Calculated properties

| Formula | Symmetry | Case | Functional | Remark | Result |
|---|---|---|---|---|---|
| Sn3Ge2Si2 | P1 | neutral V_{Ge} defect (site 2 of 4), 28-atom cell | DFT-PBEsol | doubtful: a label or description may not fit the structure that was computed | mean outward NN displacement Δr around the defect -0.545 Å |
| SrIr2CuGa4 intermetallic | R-3m | (11-20)-oriented surface, 8.5 Å film | vdW-DF-cx | - | E_vac − E_F 3.86 eV |
| KAg3ZrS4 | P-43m | - | MS-PBEl | - | harmonic average of the effective mass of holes over crystal directions 0.845 m_0 |
| ZrAuIn | P63/mmc | - | DFT-HSE06 | - | density of states N(E) averaged over approximately E_F ± 0.4 eV 0.317 states/eV per atom |